TlRuBa2O6 (space group Fm-3m, No. 225) / r2SCAN meta-GGA (remark: not the ground state; doubtful: the gap is so narrow that the bands may be inverted) / hole conductivity effective mass (directional harmonic mean) 2.260 m_e
CuAu2Pt (space group Cmmm, No. 65) / PET-OMat-S (machine-learned potential) / volume per atom 16 Å3/atom
τ-MnAl (space group P4/mmm), -1% uniaxial strain along [100] / BEEF-vdW / volume per atom 13 Å3/atom
InAlAg2Sc2 (space group Pm, No. 6) / r2SCAN meta-GGA / volume per atom 20 Å3/atom
NbTaAs2O10 (space group Amm2, No. 38) / r2SCAN meta-GGA / static k value 14
Zr2N2Se (space group P63/mmc), -0.5% biaxial strain in the (0001) plane / r2SCAN meta-GGA / calculated lowest direct bandgap 1.899 eV
CSi3 (space group P-6m2) / DFT (PBEsol) / volume per atom 14 Å3/atom
GaHf4C2Se (space group P-6m2, No. 187) / AM05 / average DOS within approximately ±0.2 eV of the Fermi level 0.210 states/eV per atom
SnIn2Te (space group I-42d, No. 122) / PET-OMAD-S (machine-learned potential) / elastic stiffness constant C44 18.72 GPa / Poisson's ratio from the Hill-averaged bulk and shear moduli 0.327 / aggregate compressional wave velocity VP 3.085 km/s / transverse elastic wave velocity in the polycrystal 1.565 km/s / Debye temperature (elastic) 158.7 K
CoMgO2 (space group P4/mmm, No. 123) / DFT (PBEsol) (remark: not the ground state) / average DOS within approximately ±0.2 eV of the Fermi level 0.986 states/eV per atom / average Fermi velocity 1.668 10⁵ m/s / spin polarisation near the Fermi level -67.92 % / modulus of rigidity (Hill average) 74.32 GPa / Hill-averaged Young's modulus 193.8 GPa / elastic stiffness constant C11 236.2 GPa
CdMg3O4 (space group Pmm2, No. 25) / HSE06 hybrid DFT / calculated lowest direct bandgap 3.693 eV
NbW2CN2 (space group Amm2) / DFT (PBEsol) (remark: without LO-TO splitting) / highest-frequency Γ mode without LO–TO splitting 672 1/cm
AlIn3SbAs3 (space group Pmm2, No. 25), pressure: 2 GPa / PET-OMat-S (machine-learned potential) / lowest optical phonon frequency at Γ (imaginary shown as negative) 40.52 1/cm
InPd2Pt (space group P4/mmm, No. 123) / rev-vdW-DF2 / bulk modulus B0 173 GPa
AlAg5 (space group P4/mmm, No. 123), pressure: 6 GPa / HSE06 hybrid DFT / average DOS within approximately ±0.2 eV of the Fermi level 0.238 states/eV per atom
HfTiN (space group Cmmm) / PET-MAD-S 1.6 (machine-learned potential) / maximum phonon frequency at Γ (simulation cell) 603.4 1/cm / energy relative to the composition-weighted average of Ti2N and Hf2N in their P42/mnm forms 18.99 meV atom⁻¹